Calculated properties

rVV10 run on InAl3STe5 (space group Cm) (remark: without LO-TO splitting) finished: highest-frequency Γ mode without LO–TO splitting = 479 cm-1
MACE-MPA-0 (machine-learned potential) run on CsGeSbI6 (space group P312) (remark: without LO-TO splitting) finished: highest-frequency Γ mode without LO–TO splitting = 177 cm-1
GGA-PBEsol run on In3PAs2 (space group I-4m2) (remark: without LO-TO splitting) finished: highest-frequency Γ mode without LO–TO splitting = 298 cm-1
PET-OMat-S (machine-learned potential) run on MoMnSr2O6 (space group I4/m) (remark: without LO-TO splitting) finished: highest-frequency Γ mode without LO–TO splitting = 717 cm-1
PET-MAD-S 1.6 (machine-learned potential) run on Cs2SeI6 (space group Fm-3m) (remark: without LO-TO splitting) finished: highest-frequency Γ mode without LO–TO splitting = 180 cm-1
HSEsol run on Cr6InP (space group Pm-3) (remark: without LO-TO splitting) finished: highest-frequency Γ mode without LO–TO splitting = 377 cm-1
rigid-ion Morse (force field) run on ZnSiO3 (space group R-3c) (remark: without LO-TO splitting) finished: highest-frequency Γ mode without LO–TO splitting = 948 cm-1
MACE-MPA-0 (machine-learned potential) run on La3SnC2 (space group I4/mmm) (remark: without LO-TO splitting) finished: highest-frequency Γ mode without LO–TO splitting = 418 cm-1